crystal & symmetry & case & theory & ΔE$_{f}$ [eV] \\
\hline
MgHg2Zn2S5 & R3m & neutral S vacancy (site 1 of 5), 30-atom cell, from the pure elements & HSE06 & 2.35 \\